Simulation summary

crystal & space group & method & result \\
\hline
Sn3PbC2Ge2 & R3m & PET-MAD-S 1.6 (machine-learned potential) & G$_H$ 15.81 GPa; Young's modulus E in the Hill approximation 42.48 GPa; elastic stiffness constant C$_{11}$ 99.99 GPa; elastic stiffness constant C$_{12}$ 44.61 GPa; elastic stiffness constant C$_{13}$ 22.53 GPa; elastic stiffness constant C$_{33}$ 54.62 GPa \\
CsAg$_3$Cl$_4$ & Pm$\bar{3}$m, no. 221 & MACE-MPA-0 (machine-learned potential) & G$_H$ 7.15 GPa; Young's modulus E in the Hill approximation 19.59 GPa; maximum phonon frequency at Γ (simulation cell) 253.4 cm^-1; Poisson's ratio ν$_H$ in the Hill approximation 0.370; v$_L$ (polycrystal) 2.778 km s⁻¹; polycrystalline transverse sound velocity 1.263 km s⁻¹ \\
YScAlN$_3$ & Pmmm, no. 47 & PET-OMat-S (machine-learned potential) & G$_H$ 115.2 GPa; Young's modulus E in the Hill approximation 285.9 GPa; maximum phonon frequency at Γ (simulation cell) 687.3 cm^-1 \\
Bi$_4$PO$_4$Cl & C2/m, no. 12 & SevenNet-l3i5 (machine-learned potential) & G$_H$ 23.57 GPa; Young's modulus E in the Hill approximation 60.19 GPa \\